Computed values

[DFT-r2SCAN] Na2Mn2TiSe6 (C2/m, #12): magnetic moment = 0.00 μB per atom
[r²SCAN+rVV10] K6InS4Cl (P6_3mc, #186): mean Bader charge (K) = 0.81 e, mean Bader charge (In) = 1.22 e, mean Bader charge (S) = -1.31 e, mean Bader charge (Cl) = -0.84 e
[r²SCAN+rVV10] Cs2TaSI5 (I4mm, #107): distance to the next valence band = 0.00 eV
[DFT-r2SCAN] Nb5Ru10AlB4 (P4/m, #83): electrons per atom (filled shells, Nb 4d) = 3.9, band centre from the Fermi level (filled shells, Nb 4d) = -2.93 eV, electrons per atom (filled shells, Ru 4d) = 7.2, band centre from the Fermi level (filled shells, Ru 4d) = -3.04 eV, electrons per atom (filled shells, Al 3p) = 2.2, band centre from the Fermi level (filled shells, Al 3p) = -3.43 eV
[r²SCAN+rVV10] C28H28N4O2S2 (P-1, #2): mean Bader charge (C) = 0.18 e, mean Bader charge (H) = 0.09 e, mean Bader charge (O) = -1.16 e, mean Bader charge (N) = -1.33 e, mean Bader charge (S) = -0.03 e
[r²SCAN+rVV10] silver hexachlororhenate (Ag2ReCl6) (R-3, #148): magnetic moment = 0.00 μB per atom
[r²SCAN+U] NiMn5(PO4)6 (R3, #146): electrons per atom (filled shells, O 2p) = 5.0, band centre from the valence band top (filled shells, O 2p) = -3.71 eV
[DFT-r2SCAN] ordered In0.5Ga3.5Sn (Cmmm, #65): colour CIELAB (L*) = 92, colour CIELAB (a*) = 0.00, colour CIELAB (b*) = 1, colour CIELAB (C*) = 1
[DFT-r2SCAN] Y2AuO4 (I4/mmm, #139): formation energy = -2.63 eV per atom
[DFT-r2SCAN] Rh4Pt3 (Imm2, #44): states at the Fermi level = 1.49 per eV per atom
[DFT-r2SCAN] ZrFeCoGe2 (I-4m2, #119): mean Bader basin volume (Zr) = 14.8 Å³, mean Bader basin volume (Fe) = 12.2 Å³, mean Bader basin volume (Co) = 12.9 Å³, mean Bader basin volume (Ge) = 17.8 Å³
[DFT-r2SCAN] La3Co7B2 (C2/m, #12): log moment slope with log volume = 2.91, hydrostatic bulk modulus = 101 GPa
[DFT-r2SCAN] BaCaCu2Ga2 (P-3m1, #164): formation energy = -0.29 eV per atom
[r²SCAN+rVV10] C14H13IN2O3 (P-1, #2): hole mass (at 4° from [101]) = 1.9 m_e, hole mass (at 11° from [10−1]) = 7.4 m_e, hole mass (at 2° from the normal to the ac plane) = 43 m_e
[r²SCAN+rVV10] C22H26F6N6O8PtS2 (P-1): formation energy = -0.45 eV per atom
[DFT-HSE06] IrBr2F2 (Cmmm, #65): sizes of the largest moments within atomic spheres (Ir) = 0.41 μB
[DFT-r2SCAN] TaPd12In3 (P4/mmm, #123): elastic constant (C11) = 231 GPa, elastic constant (C12) = 145 GPa, elastic constant (C13) = 142 GPa, elastic constant (C33) = 220 GPa, elastic constant (C44) = 81.8 GPa, elastic constant (C66) = 90.1 GPa
[r²SCAN+rVV10] Na2Sr3Br8 (C2/m, #12): hole mass (at 18° from the normal to the bc plane) = 1.4 m_e, hole mass (at 18° from c) = 6.6 m_e, hole mass (along b) = 8.1 m_e
[DFT-r2SCAN] TaW4Mo3 (Pmmm) (remark: metallic, and in good metals electrons carry most of the heat): bulk over shear modulus = 2.12, longitudinal sound speed = 5.49 km/s, transverse sound speed = 2.95 km/s, mean sound speed = 3.30 km/s, Debye temperature = 389 K, minimum lattice thermal conductivity = 1.0 W/(m K)
[DFT-r2SCAN] Mg2Ni2AuZn5 (P4/mbm, #127): permittivity at 633 nm (ε1) = -11, permittivity at 633 nm (ε2) = 16
[r²SCAN+U] LiCeTiO4 (P4/nmm): calculated band gap = 0.14 eV
[r²SCAN+rVV10 shifted to the HSE06 gap] Rb2PbTh2Te6 (C2/m): calculated onset above band gap = 0.26 eV, onset of direct absorption at 10 per μm = 2.87 eV, direct absorption at 589 nm = 0.00 per μm, efficiency of an ideal solar cell 0.5 μm thick by direct absorption = 7.6 %
[r²SCAN+U] LiMoP2O7 (P2_1, #4): Curie Weiss temperature = 4.0 K
[r²SCAN+rVV10] Mg5Al2Sb6 (Pbam, #55) (remark: metallic, and in good metals electrons carry most of the heat): bulk over shear modulus = 4.09, longitudinal sound speed = 3.69 km/s, transverse sound speed = 1.59 km/s, mean sound speed = 1.79 km/s, Debye temperature = 181 K, minimum lattice thermal conductivity = 0.44 W/(m K)